{"formula": "excess nitrogen atom in a-W2C", "case": "single-cell result, most stable binding site, local environment W 2.02, 2.05, 2.07, 2.13, 2.55 Å, without zero-point energy", "xc": "r2SCAN meta-GGA", "remark": "not checked against measurements; a most stable site has a host atom moved to another place, and a lower one may have been missed; a learned potential made the glass", "energy of solution per solute atom at the most favorable site with respect to gas-phase N2 [eV]": -1.39}
{"formula": "excess boron atom in a-WN", "case": "averaged over supercells, no ZPE correction", "xc": "PBEsol on rescaled r2SCAN geometries", "remark": "not checked against measurements; a most stable site has a host atom moved to another place, and a lower one may have been missed; a learned potential made the glass", "solution energy at the most stable site per atom, relative to α-rhombohedral B [eV]": -1.19}